{"compound": "In₂SeS", "space_group": "R3m", "system": "2D form, layer count 4", "method": "PBE+D3(BJ)", "nearest-neighbor distance averaged over all atoms [Å]": 2.598, "thickness excluding van der Waals radii [Å]": 29.81, "average layer spacing d_avg [Å]": 8.180}
{"compound": "In", "system": "(110) surface slab, t ≈ 10 Å, outermost In atoms replaced with Au", "method": "PBEsol", "nearest-neighbor distance averaged over all atoms [Å]": 2.731, "thickness excluding van der Waals radii [Å]": 6.688, "distance from a substituent to the closest unsubstituted atom of the slab [Å]": 2.731}
{"compound": "Zr₃NbC₄(112̄0) surface", "space_group": "R3̄m", "system": "film 8.2 angstroms in thickness", "method": "PBE", "nearest-neighbor distance averaged over all atoms [Å]": 2.212, "slab thickness between the outermost nuclei [Å]": 6.495, "minimum distance between any two atoms [Å]": 2.085}
{"compound": "VOClBr", "space_group": "Imm2", "system": "2D form, layer count 3", "method": "PBE+D3(BJ)", "nearest-neighbor distance averaged over all atoms [Å]": 2.133, "thickness excluding van der Waals radii [Å]": 15.78, "average layer spacing d_avg [Å]": 6.167}
{"compound": "orthorhombic GeS", "space_group": "Pnma", "system": "sheet, 2 layers", "method": "rev-vdW-DF2", "nearest-neighbor distance averaged over all atoms [Å]": 2.432, "thickness excluding van der Waals radii [Å]": 7.858, "average layer spacing d_avg [Å]": 5.240}
{"compound": "WPb₂(0001) surface", "space_group": "P6₂22", "system": "film 7.6 angstroms in thickness", "method": "PBE", "nearest-neighbor distance averaged over all atoms [Å]": 2.906, "slab thickness between the outermost nuclei [Å]": 5.589, "minimum distance between any two atoms [Å]": 2.729}
{"compound": "RuNiAl₂(110) surface", "space_group": "P4/mmm", "system": "film 6.3 angstroms in thickness", "method": "PBEsol", "nearest-neighbor distance averaged over all atoms [Å]": 2.490, "slab thickness between the outermost nuclei [Å]": 4.235, "minimum distance between any two atoms [Å]": 2.414}
{"compound": "wurtzite InN(112̄0) surface", "system": "film 10.7 angstroms in thickness", "method": "PBE", "nearest-neighbor distance averaged over all atoms [Å]": 2.140, "slab thickness between the outermost nuclei [Å]": 9.035, "minimum distance between any two atoms [Å]": 2.083}
{"compound": "MoP", "space_group": "P-6m2", "system": "(11-20) surface, 6.5 Å film", "method": "PBE", "nearest-neighbor distance averaged over all atoms [Å]": 2.411, "slab thickness between the outermost nuclei [Å]": 5.114, "minimum distance between any two atoms [Å]": 2.376}
{"compound": "MgCdZn₂O₄(112̄0) surface", "space_group": "P3m1", "system": "film 5.0 angstroms in thickness", "method": "PBEsol", "nearest-neighbor distance averaged over all atoms [Å]": 1.932, "slab thickness between the outermost nuclei [Å]": 3.740, "minimum distance between any two atoms [Å]": 1.852}
{"compound": "InAlN₂(010) surface", "space_group": "Pmc2₁", "system": "film 5.8 angstroms in thickness", "method": "PBE", "nearest-neighbor distance averaged over all atoms [Å]": 1.931, "slab thickness between the outermost nuclei [Å]": 3.607, "minimum distance between any two atoms [Å]": 1.877}
{"compound": "NbVO₅(010) surface", "space_group": "Cm", "system": "film 5.6 angstroms in thickness", "method": "r2SCAN", "nearest-neighbor distance averaged over all atoms [Å]": 1.741, "slab thickness between the outermost nuclei [Å]": 4.992, "minimum distance between any two atoms [Å]": 1.605}